{"formula": "TaWSe₄", "sg": "P-6m2", "case": "I atom occupying a Se lattice site (I_Se) (next to 3 W), 1 in 16", "xc": "DFT (PBEsol)", "remark": "doubtful: it includes the strain energy of another functional's geometry", "substitutional energy [eV]": 1.07}
{"formula": "PtSeTe", "sg": "Cm", "case": "Br substituting for Se (site 2 of 3), 1 in 9", "xc": "DFT (r2SCAN)", "density of states N(E) averaged over approximately EF ± 0.4 eV [states/eV per atom]": 0.358}
{"formula": "alpha-Ga2O3", "sg": "R-3c", "xc": "DFT (r2SCAN)", "cell length a [angstrom]": 4.998, "lattice constant c [angstrom]": 13.47, "mass per unit volume [g/cm3]": 6.407, "average nearest-neighbor distance ⟨dNN⟩ [angstrom]": 1.932, "minimum nearest-neighbour distance [angstrom]": 1.932, "measured": "a = 4.982, c = 13.439 Å (corundum), density 6.46 g/cm³ (α)"}
{"formula": "TaNbAsP", "sg": "Pc", "xc": "PET-MAD-S 1.6 (machine-learned potential)", "shear modulus (VRH average) [GPa]": 98.31, "Hill-averaged Young's modulus [GPa]": 246.1, "Poisson's ratio (Hill)": 0.252, "polycrystalline longitudinal elastic wave velocity vl [km/s]": 5.596, "shear sound speed (polycrystalline) [km/s]": 3.224, "θD^el [K]": 417.2}
{"formula": "Sr₂SeS", "sg": "P4/nmm", "case": "Sb atom occupying a Se lattice site (Sb_Se) (site 2 of 2), 12.5% Sb", "xc": "DFT (PBE)", "cell length a [angstrom]": 4.397, "lattice constant c [angstrom]": 24.85, "⟨d⟩ from the doped site to its 6 NNs [angstrom]": 3.190, "ΔV/V (per-atom volumes) [%]": 1.511}
{"formula": "Pb4SSe3", "sg": "P4/mmm", "case": "(110) surface, 6.0 Å film", "xc": "PET-OMat-S (machine-learned potential)", "surface formation energy [J/m^2]": 0.10}
{"formula": "GeSi₅", "sg": "Imm2", "case": "neutral Ge vacancy (V_Ge), 30-atom cell, Ge-rich", "xc": "PET-OMat-S (machine-learned potential)", "energy of formation [eV]": 3.54}
{"formula": "MgZn7O8", "sg": "Amm2", "case": "neutral Zn vacancy (site 2 of 4), 32-atom cell, from the pure elements", "xc": "DFT-LDA", "remark": "doubtful: it includes the strain energy of another functional's geometry", "energy of formation [eV]": 5.79}
{"formula": "Y₃BiO₄Se₂", "sg": "Amm2", "xc": "DFT (PBEsol)", "K0 [GPa]": 88}
{"formula": "SnGe₁₅", "sg": "Cm", "case": "P atom occupying a Ge lattice site (P_Ge) (site 9 of 15), 1 in 30", "xc": "DFT (PBE)", "remark": "doubtful", "density of states N(E) averaged over approximately EF ± 0.4 eV [states/eV per atom]": 0.147}
{"formula": "BeCd₂SSe₂ (010)", "sg": "Imm2", "case": "6.1 Å film", "xc": "DFT (PBE)", "EA [eV]": 3.83}
{"formula": "TaNbW2S8", "sg": "Pmm2", "case": "Bi substituting for W (site 2 of 2), 1 in 4", "xc": "rev-vdW-DF2", "density of states N(E) averaged over approximately EF ± 0.4 eV [states/eV per atom]": 0.366}
{"formula": "Ti", "case": "(0001) film, about 12 Å thick, with Nb for the outermost Ti", "xc": "AM05", "density of states N(E) averaged over approximately EF ± 0.2 eV [states/eV per atom]": 1.006}
{"formula": "Ni4P2SbAsS4", "sg": "P1", "xc": "DFT (PBEsol)", "density of states N(E) averaged over approximately EF ± 0.4 eV [states/eV per atom]": 0.503}
{"formula": "In₂Ga₂AsP₃", "sg": "R3m", "case": "neutral In vacancy (V_In) (next to 1 As and 3 P), 32-atom cell, from the pure elements", "xc": "DFT (PBE)", "energy of formation [eV]": 3.12}
{"formula": "tetrataenite (FeNi)", "case": "(110) face, 7.0 Å film", "xc": "AM05", "density of states N(E) averaged over approximately EF ± 0.2 eV [states/eV per atom]": 1.085, "electron spin polarization in an energy window around EF [%]": -62.67, "largest local spin magnetic moment μ_spin [Bohr magnetons]": 2.923}
{"formula": "Al₃PAs₂ (100)", "sg": "I-4m2", "case": "4.0 Å film", "xc": "PET-OMAD-S (machine-learned potential)", "surface formation energy [J/m^2]": 0.73}
{"formula": "hcp elemental cadmium (0001)", "sg": "P6₃/mmc", "case": "15.9 Å film", "xc": "DFT-LDA", "remark": "doubtful: the k-mesh, or the interpolation on it, may be too coarse", "density of states N(E) averaged over approximately EF ± 0.2 eV [states/eV per atom]": 0.170}
{"formula": "TiP-type HfP", "sg": "P63/mmc", "case": "C substituting for P (site 2 of 2), 1 in 16", "xc": "DFT (r2SCAN)", "substitutional energy [eV]": 0.94}
{"formula": "Ba₂ZnMoO₆", "sg": "Fm-3m", "case": "N atom occupying an O lattice site (N_O), 1 in 24", "xc": "hybrid DFT (HSE06)", "theoretical widest band gap in the vicinity of the Fermi level [eV]": 2.003, "theoretical E_LUMO − E_HOMO [eV]": 0.770, "largest local spin magnetic moment μ_spin [Bohr magnetons]": 0.504}
{"formula": "Pb3HfZrTiO9", "sg": "P3m1", "xc": "DFT (r2SCAN)", "theoretical band gap [eV]": 3.18}
{"formula": "Ge₃Si₃N₈", "sg": "Pm", "xc": "DFT (r2SCAN)", "volume per atom [Å^3/atom]": 11.3}
{"formula": "La₃SeS₂", "sg": "Immm", "xc": "PET-OMAD-S (machine-learned potential)", "K0 [GPa]": 62}
{"formula": "zinc-blende CdTe", "sg": "F-43m", "case": "(110) surface, 14.0 Å film", "xc": "DFT (PBE)", "surface formation energy [J/m^2]": 0.20}